HSE06 predicts that B1 Mn1 O3 [C2/c, #15] has a magnetic moment of 0.0 μB/atom.

r²SCAN+rVV10 predicts that Tl2SiS3 [P-1] has an atomic volume of 26 Å^3/atom.

r²SCAN predicts that GdSeF [P4/nmm] has an atomic volume of 18 Å^3/atom.

r²SCAN gives Mg1 Te3 Zn2 [Imm2, #44] a formation enthalpy of -0.7 eV/atom.

r²SCAN gives As1 Au1 Ba1 [P6₃/mmc, #194] a magnetic moment of 0.0 μB/atom.

r²SCAN gives the (11-1) Cu1 Pr1 S2 surface [P2₁/c, #14] a γ_surf of 0.5 J m-2.

r²SCAN predicts that Ba4 Mo3 O10 [P2₁, #4] has an atomic volume of 15 Å^3/atom.

the study of adsorption in HSE06+D4 (starting from r²SCAN's structures) predicts that the (10-10) N2 Sc1 Ta1 surface [P6₃/mmc, #194] has a hydrogen adsorption energy E_ads at the HSE06-D4 level of -1.18 eV, a chlorine adsorption energy E_ads at the HSE06-D4 level of -3.14 eV and a HSE06-D4 adsorption energy of H relative to that of Cl of 1.96 eV.

r²SCAN predicts that the (10-2) surface of Ba4Sn11NbO16 [Pm] has a γ_surf of 0.4 J m-2.

r²SCAN predicts that the (010) surface of B33 ZrNi [Cmcm] (no spin) has a γ_surf of 1.6 J m-2.

the study of a defect in HSE06 (with r²SCAN+rVV10's lattice and size correction) gives interstitial Ni in Pb2Ti3O8 [C2/m] a donor ionisation energy E_C − E_D calculated with HSE06 of 0.52 eV and a deepest defect level from the nearest band edge (HSE06) of 0.52 eV.

HSE06 predicts that Ag1 In1 Mg2 S4 [Cm, #8] has a calculated minimum direct band gap of 1.72 eV.

r²SCAN gives CaPbO3 [P-1] an atomic volume of 14 Å^3/atom.

r²SCAN predicts that Hg1 Ni2 Pr2 [Cmmm, #65] has a density ρ of 9.02 g/cm3, a signed distance to the hull of all other phases (positive above) of -22 meV atom⁻¹ and a density of states at the Fermi energy of 0.74 per eV per atom.

r²SCAN+rVV10 predicts that Pd5 Rh1 [P4/mmm, #123] has an elongation of the Wulff shape of 1, a degree of flatness of the equilibrium particle shape of 1.03, a weighted surface energy of the Wulff shape of 2.07 J m-2, a 5 nm particle formation energy of 0.264 eV/atom and a Wulff shape sphericity Ψ of 0.94.

r²SCAN gives Ba1 Mg2 O3 [Immm, #71] (NM calculation) an atomic volume of 13 Å^3/atom.